DFT results

Task: estimate the r2SCAN meta-GGA result for Sr3LaRhO6 (R-3c).
Answer: number of 5d electrons per lanthanum atom in filled states 1.3, mean energy of the filled lanthanum 5d states measured from the valence band edge -3.36 eV, number of 4f electrons per lanthanum atom in filled states 0.3, mean energy of the filled lanthanum 4f states measured from the valence band edge -2.39 eV, number of 4d electrons per rhodium atom in filled states 7.3 and mean energy of the filled rhodium 4d states measured from the valence band edge -2.48 eV

Task: estimate the r²SCAN+U result for CrNb₂O₆ (C2/c).
Answer: number of 3d electrons per chromium atom in filled states 4.4, mean energy of the filled chromium 3d states measured from the valence band edge -1.07 eV, number of 4d electrons per niobium atom in filled states 2.5, mean energy of the filled niobium 4d states measured from the valence band edge -5.12 eV, number of 2p electrons per oxygen atom in filled states 4.9 and mean energy of the filled oxygen 2p states measured from the valence band edge -3.93 eV

Q: What does r²SCAN+rVV10 give for Y₄AsTe₃ (Cmmm)?
A: The number of 4d electrons per yttrium atom in filled states is 2.2, the number of 4s electrons per arsenic atom in filled states is 1.5, the band center ε_4s − E_F of occupied As states is -11.62 eV, the number of 4p electrons per arsenic atom in filled states is 3.9, the band center ε_4p − E_F of occupied As states is -3.55 eV and the number of 5s electrons per tellurium atom in filled states is 1.6.

Task: estimate the r²SCAN+rVV10 result for Bi₂SbS₄Br (C2/m).
Answer: number of 3p electrons per sulfur atom in filled states 4.6, mean energy of the filled sulfur 3p states measured from the valence band edge -3.10 eV, number of 4p electrons per bromine atom in filled states 5.5 and mean energy of the filled bromine 4p states measured from the valence band edge -2.47 eV

Q: What does r²SCAN+rVV10 give for C₁₂H₁₄Cl₂Te (P1̄)?
A: The number of 3p electrons per chlorine atom in filled states is 5.5 and the mean energy of the filled chlorine 3p states measured from the valence band edge is -1.77 eV.

Q: What does r2SCAN meta-GGA give for stannous sulfate (P2₁/c)?
A: The number of 5s electrons per tin atom in filled states is 1.8, the mean energy of the filled tin 5s states measured from the valence band edge is -2.80 eV, the number of 5p electrons per tin atom in filled states is 0.9, the mean energy of the filled tin 5p states measured from the valence band edge is -3.69 eV, the number of 3p electrons per sulfur atom in filled states is 1.2 and the mean energy of the filled sulfur 3p states measured from the valence band edge is -6.65 eV.

Q: What does r²SCAN+rVV10 give for KPb₂YI₈ (P2/m)?
A: The number of 5p electrons per iodine atom in filled states is 5.4 and the mean energy of the filled iodine 5p states measured from the valence band edge is -1.34 eV.

Q: What does r2SCAN meta-GGA give for CrCo₂Ir (Ama2)?
A: The number of 3d electrons per chromium atom in filled states is 5.0, the band center ε_3d − E_F of occupied Cr states is -2.62 eV, the number of 3d electrons per cobalt atom in filled states is 7.7, the band center ε_3d − E_F of occupied Co states is -2.76 eV, the number of 5d electrons per iridium atom in filled states is 8.0 and the band center ε_5d − E_F of occupied Ir states is -3.95 eV.

Task: estimate the r2SCAN meta-GGA result for BaCo₂Ga₂ (Fddd).
Answer: number of 4p electrons per gallium atom in filled states 2.5 and band center ε_4p − E_F of occupied Ga states -2.23 eV

Task: estimate the r²SCAN+rVV10 result for Al(SH)S (Cmc2₁).
Answer: number of 3p electrons per aluminum atom in filled states 1.7, number of 1s electrons per hydrogen atom in filled states 0.5, mean energy of the filled hydrogen 1s states measured from the valence band edge -5.46 eV, number of 3p electrons per sulfur atom in filled states 4.6 and mean energy of the filled sulfur 3p states measured from the valence band edge -3.01 eV

Task: estimate the r2SCAN meta-GGA result for La₃AcRu (C2/m).
Answer: number of 5f electrons per actinium atom in filled states 0.2, band center ε_5f − E_F of occupied Ac states -1.31 eV, number of 4d electrons per ruthenium atom in filled states 7.3 and band center ε_4d − E_F of occupied Ru states -2.38 eV

Q: What does r²SCAN+rVV10 give for V₃O₆(AsO₄) (P4̄m2)?
A: The number of 2p electrons per oxygen atom in filled states is 4.7 and the mean energy of the filled oxygen 2p states measured from the valence band edge is -2.86 eV.

Q: What does r2SCAN meta-GGA give for Mg₂HfTa₃N₆ (C2/m)?
A: The number of 5d electrons per hafnium atom in filled states is 2.3, the band center ε_5d − E_F of occupied Hf states is -4.98 eV, the number of 5d electrons per tantalum atom in filled states is 3.2, the band center ε_5d − E_F of occupied Ta states is -4.37 eV, the number of 2p electrons per nitrogen atom in filled states is 4.4 and the band center ε_2p − E_F of occupied N states is -5.33 eV.

Q: What does r2SCAN meta-GGA give for Y₂NiIn₂Sn₄ (Cmmm)?
A: The number of 4d electrons per yttrium atom in filled states is 2.2, the band center ε_4d − E_F of occupied Y states is -2.02 eV, the number of 3d electrons per nickel atom in filled states is 8.9, the band center ε_3d − E_F of occupied Ni states is -1.83 eV, the number of 5s electrons per indium atom in filled states is 1.2 and the band center ε_5s − E_F of occupied In states is -5.49 eV.

Task: estimate the r2SCAN meta-GGA result for Ta₇Nb₂ (P3̄m1).
Answer: number of 5d electrons per tantalum atom in filled states 4.0, band center ε_5d − E_F of occupied Ta states -1.69 eV, number of 4d electrons per niobium atom in filled states 4.3 and band center ε_4d − E_F of occupied Nb states -1.71 eV

Task: estimate the r2SCAN meta-GGA result for La₈In₂Sn (Immm).
Answer: number of 5p electrons per indium atom in filled states 2.2, band center ε_5p − E_F of occupied In states -1.33 eV, number of 5s electrons per tin atom in filled states 1.3, band center ε_5s − E_F of occupied Sn states -7.15 eV, number of 5p electrons per tin atom in filled states 2.8 and band center ε_5p − E_F of occupied Sn states -1.97 eV

Q: What does r²SCAN+rVV10 give for C₈H₁₆N₂O₆ (P2₁/c)?
A: The number of 2p electrons per nitrogen atom in filled states is 3.4 and the mean energy of the filled nitrogen 2p states measured from the valence band edge is -7.81 eV.

Task: estimate the r2SCAN meta-GGA result for LiMg₂RuH₇ (P6₃/mmc).
Answer: number of 4d electrons per ruthenium atom in filled states 7.9, mean energy of the filled ruthenium 4d states measured from the valence band edge -1.25 eV, number of 1s electrons per hydrogen atom in filled states 1.4 and mean energy of the filled hydrogen 1s states measured from the valence band edge -2.87 eV

Q: What does r2SCAN meta-GGA give for Zr₅AuSb₃ (P6₃/mcm)?
A: The number of 5p electrons per antimony atom in filled states is 3.6 and the band center ε_5p − E_F of occupied Sb states is -3.66 eV.

Q: What does r2SCAN meta-GGA give for LaTa₂Ni₉ (R3̄m)?
A: The number of 3d electrons per nickel atom in filled states is 8.8 and the band center ε_3d − E_F of occupied Ni states is -2.18 eV.

Task: estimate the r2SCAN meta-GGA result for ScIn₂F₆ (P1̄).
Answer: number of 2p electrons per fluorine atom in filled states 5.6 and band center ε_2p − E_F of occupied F states -5.39 eV

Task: estimate the r2SCAN meta-GGA result for dipotassium cyanurate (Cmcm).
Answer: number of 3p electrons per potassium atom in filled states 6.0, mean energy of the filled potassium 3p states measured from the valence band edge -11.48 eV, number of 2p electrons per carbon atom in filled states 1.8, mean energy of the filled carbon 2p states measured from the valence band edge -6.03 eV, number of 2p electrons per oxygen atom in filled states 4.8 and mean energy of the filled oxygen 2p states measured from the valence band edge -2.48 eV

Task: estimate the r2SCAN meta-GGA result for VNi₁₅Sn₄ (P4/mmm).
Answer: number of 3d electrons per vanadium atom in filled states 3.9, band center ε_3d − E_F of occupied V states -2.98 eV, number of 3d electrons per nickel atom in filled states 8.9, band center ε_3d − E_F of occupied Ni states -2.02 eV, number of 5s electrons per tin atom in filled states 1.5 and band center ε_5s − E_F of occupied Sn states -8.73 eV

Q: What does r²SCAN+rVV10 give for C₁₅H₁₁BF₂N₂ (C2/c)?
A: The number of 2p electrons per nitrogen atom in filled states is 3.5, the mean energy of the filled nitrogen 2p states measured from the valence band edge is -5.54 eV, the number of 2p electrons per fluorine atom in filled states is 5.5 and the mean energy of the filled fluorine 2p states measured from the valence band edge is -4.59 eV.

Task: estimate the r2SCAN meta-GGA result for CoRuRh₂ (P4/mmm).
Answer: number of 3d electrons per cobalt atom in filled states 7.6, band center ε_3d − E_F of occupied Co states -3.01 eV, number of 4d electrons per ruthenium atom in filled states 7.1, band center ε_4d − E_F of occupied Ru states -3.17 eV, number of 4d electrons per rhodium atom in filled states 8.2 and band center ε_4d − E_F of occupied Rh states -3.18 eV

Q: What does r2SCAN meta-GGA give for Sr₂Ga₇Sn (P4̄m2)?
A: The number of 4s electrons per gallium atom in filled states is 1.1, the band center ε_4s − E_F of occupied Ga states is -6.64 eV, the number of 4p electrons per gallium atom in filled states is 2.3, the band center ε_4p − E_F of occupied Ga states is -3.52 eV, the number of 5s electrons per tin atom in filled states is 1.3 and the band center ε_5s − E_F of occupied Sn states is -7.64 eV.

Task: estimate the r2SCAN meta-GGA result for YAu₃Al (P2₁/m).
Answer: number of 4d electrons per yttrium atom in filled states 2.1, band center ε_4d − E_F of occupied Y states -2.86 eV, number of 5d electrons per gold atom in filled states 9.6, band center ε_5d − E_F of occupied Au states -5.13 eV, number of 3p electrons per aluminum atom in filled states 2.5 and band center ε_3p − E_F of occupied Al states -3.91 eV

Task: estimate the r2SCAN meta-GGA result for NpPt₆B₂ (P6/mmm).
Answer: number of 2p electrons per boron atom in filled states 2.5 and band center ε_2p − E_F of occupied B states -5.60 eV

Task: estimate the r2SCAN meta-GGA result for LaYAu₃ (Cmcm).
Answer: number of 5d electrons per gold atom in filled states 9.6 and band center ε_5d − E_F of occupied Au states -4.90 eV

Q: What does r2SCAN meta-GGA give for La₄CoPt (C2/c)?
A: The number of 5d electrons per platinum atom in filled states is 8.9 and the band center ε_5d − E_F of occupied Pt states is -3.60 eV.

Task: estimate the r2SCAN meta-GGA result for Y₂MgSnN (P4/mmm).
Answer: number of 4d electrons per yttrium atom in filled states 2.0, band center ε_4d − E_F of occupied Y states -3.07 eV, number of 5s electrons per tin atom in filled states 1.4, band center ε_5s − E_F of occupied Sn states -8.27 eV, number of 5p electrons per tin atom in filled states 3.4 and band center ε_5p − E_F of occupied Sn states -2.80 eV

Q: What does r2SCAN meta-GGA give for CaPt₂ (P6₃/mmc)?
A: The number of 5d electrons per platinum atom in filled states is 9.2 and the band center ε_5d − E_F of occupied Pt states is -3.33 eV.